Calculated properties

We ran ωB97M-V//r²SCAN+rVV10 on (N,N'-diisopropylacetamidinato)copper dimer adsorbed on α-cristobalite SiO2(101) with 4.9 single silanols per nm² (molecularly adsorbed at 0.61 per nm²) (remark: the same calculation in r2SCAN+rVV10 missed its lab check) and found that its adsorption energy E_ads (negative = exothermic) is -1.71 eV.